Formula, Space group, Method, Volume [Å³/atom]
CsCN, Pmmn, TM, 30.3